Within MACE-MPA-0 (machine-learned potential), Hf2 Nb1 Se8 Zr1 in P-4m2 is found to have an enthalpy of formation of -0.86 eV/atom.
Lu1 Mg6 Sc1 in P-6m2 was studied in DFT-PBE, where its enthalpy of formation equals -0.03 eV/atom.
Within SevenNet-l3i5 (machine-learned potential), As1 K1 Zn1 in F-43m is found to have an enthalpy of formation of -0.06 eV/atom.
Within rSCAN, Al2 In1 O6 Sc1 in R3 (remark: doubtful: it includes the strain energy of another functional's geometry) is found to have an enthalpy of formation of -3.09 eV/atom.
Ge1 Sb2 Te4 in I-4m2 was studied in DFT-PBEsol, where its enthalpy of formation equals -0.01 eV/atom. In experiments on Ge1 Sb2 Te4 (phase not stated), the formation enthalpy is -0.136 eV/atom.
Within DFT-PBE, Hg6PAs in P-6m2 is found to have an enthalpy of formation of 0.29 eV/atom.
Within DFT-PBEsol, Cd1 Hf4 O10 Zn1 in Amm2 is found to have an enthalpy of formation of -3.01 eV/atom.
HfCrN2 in P-6m2 was studied in DFT (LDA) (remark: doubtful: it includes the strain energy of another functional's geometry), where its enthalpy of formation equals -1.39 eV/atom.
Hf1 Mo1 S1 Te3 in P3m1 was studied in rev-vdW-DF2, where its enthalpy of formation equals -0.67 eV/atom.
Within MACE-MPA-0 (machine-learned potential), C2 Mo1 Si1 in P3m1 is found to have an enthalpy of formation of 0.11 eV/atom.
Within PET-MAD-S 1.6 (machine-learned potential), Al1 Ga1 S3 in C2/m is found to have an enthalpy of formation of -1.03 eV/atom.
Within DFT-PBE, GeO2 in P6422 is found to have an enthalpy of formation of -1.43 eV/atom. When GeO2 (phase not stated) is measured, the formation enthalpy is -537.5 kJ/mol, or -1.857 eV/atom (298 K).
Within WC, Co1 Mn1 Te2 in P-3m1 (remark: doubtful: it includes the strain energy of another functional's geometry) is found to have an enthalpy of formation of -0.06 eV/atom.
C1 Cr1 N1 Nb1 in R3m was studied in SCAN, where its enthalpy of formation equals -0.71 eV/atom.
S4 Sn1 W1 in P3m1 was studied in DFT (LDA) (remark: doubtful: it includes the strain energy of another functional's geometry), where its enthalpy of formation equals -0.51 eV/atom.
Hf1 O2 W1 in P-6 was studied in DFT (LDA) (remark: doubtful: it includes the strain energy of another functional's geometry), where its enthalpy of formation equals -1.75 eV/atom.
Within DFT-PBE, Al3 Bi5 In2 in R3m is found to have an enthalpy of formation of 0.04 eV/atom.
Within DFT-PBEsol, Ni2 Pt1 Ru1 Si4 in Pm is found to have an enthalpy of formation of -0.64 eV/atom.
Within DFT-PBE, N2 Nb1 Ta1 in P-6 (remark: doubtful: it includes the strain energy of another functional's geometry) is found to have an enthalpy of formation of -1.18 eV/atom.
Within revPBE+D3, Ge1 O8 Si3 in P-4m2 (remark: doubtful: it includes the strain energy of another functional's geometry) is found to have an enthalpy of formation of -2.08 eV/atom.
Within SevenNet-0 (machine-learned potential), C1 Ta1 in P63/mmc (starting from the NiAs-type structure) is found to have an enthalpy of formation of -0.32 eV/atom. In experiments on C1 Ta1 (rock-salt, Fm-3m), the formation enthalpy is -144.8 kJ/mol (298 K).
wurtzite AlSb was studied in DFT-PBEsol, where its enthalpy of formation equals -0.11 eV/atom. Measurements on AlSb (F-43m) find a formation enthalpy of -50.2 kJ/mol.
Within r²SCAN+rVV10, Hf1 S1 Se1 in P3m1 is found to have an enthalpy of formation of -1.72 eV/atom.
Within optB88-vdW, Au2CdSnO4 in P4mm (remark: doubtful: it includes the strain energy of another functional's geometry) is found to have an enthalpy of formation of -0.47 eV/atom.
Within PET-OMAD-S (machine-learned potential), Cd2SeTe in C2 is found to have an enthalpy of formation of -0.46 eV/atom.
Within DFT-PBEsol, C2 Si1 Ta1 in P3m1 is found to have an enthalpy of formation of 0.10 eV/atom.
Ge1 O4 Si1 in P21 was studied in MACE-MPA-0+D3(BJ) (machine-learned potential), where its enthalpy of formation equals -2.40 eV/atom.
Al6 Co1 Cu2 in P-3m1 was studied in DFT-PBEsol, where its enthalpy of formation equals -0.22 eV/atom.
Ta3Nb3Ga2 in Pmm2 was studied in DFT-r2SCAN (remark: doubtful: it includes the strain energy of another functional's geometry), where its enthalpy of formation equals -0.18 eV/atom.
Fe4 Na1 O12 V3 in P-1 was studied in PBE+U, where its enthalpy of formation equals -1.96 eV/atom.
In2 Ir3 Li1 Mg2 in P-4m2 was studied in DFT-PBEsol, where its enthalpy of formation equals -0.19 eV/atom.
Within SCAN, Li3La in Fm-3m is found to have an enthalpy of formation of 0.19 eV/atom.